{"compound": "ilmenite MgTiO3", "method": "PBE0", "calculated smallest direct gap [eV]": 5.967, "experiment": "band gap = 3.7 eV (298 K)"}